DFT results

The reaction Ti(OiPr)4* + 4 H* (on O) → Ti vacancy holding 4 H + Ti(OiPr)4(g) at a top Ti atom (originally bonded to 5 O) on clean rutile TiO₂(110) surface (1.15 nm² surface cell) was studied in r²SCAN+rVV10 (remark: not checked against measurements; a state may be metastable; crowded by its periodic images; sensitive to the slab's thickness), where its energy required for desorption of the etch product equals 2.44 eV.